Simulation summary

With r²SCAN, we obtain for MgGaF6 in #225 (remark: without LO-TO splitting) a highest Γ-point phonon frequency of 612 1/cm.
With r²SCAN, we obtain for LaRhSi2 in #63 a u_rms(Si) along a at 298 K of 0.102 Å, a b-axis RMS displacement of Si at 298 K of 0.079 Å and an rms displacement of Si along c at 298 K of 0.090 Å.
With r²SCAN, we obtain for TiAsTe in Immm an EPC constant λ of 0.11, a relative contribution of the three lowest phonon branches to λ of 22 %, a T_c of 0.00 K, a superconducting critical temperature T_c (anisotropic calculation) of 0.00 K, a γ (with electron-phonon mass enhancement) of 0.81 mJ/(K² mol of formula units) and a N(E_F) for both spins of 0.10 per eV per atom.
Calculations on SrCuScSe2S in #63 with r2SCAN + SOC (remark: The undoped crystal's own electrons and holes change the coefficient by 10 μV/K or more up to 10¹⁸ per cm³ at 900 K, and the second set's often at heavier doping and lower temperature too. Those values hang on the gap, and on giving electrons and holes the same relaxation time. r2SCAN usually makes a gap too narrow. HSE06 gives these bands a gap of 1.57 eV) yield a S (undoped, τ ∝ 1/DOS, 600 K) of -115 μV/K and a S (undoped, τ ∝ 1/DOS, 900 K) of -167 μV/K.